La$_{2}$Au$_{6}$Zn [P$\bar{3}$m1]; DFT (PBEsol); density of states within about 0.2 eV of the Fermi level 0.448 states/eV per atom
Pb$_{4}$SSe$_{2}$Te [P4mm]; TPSSh (remark: doubtful); calculated smallest direct gap 0.735 eV